Calculated properties

At the r2SCAN+rVV10 level, Ni2Co4Al3 (space group P-3m1, no. 164) shows a cell volume per atom of 11.5 Å³ per atom.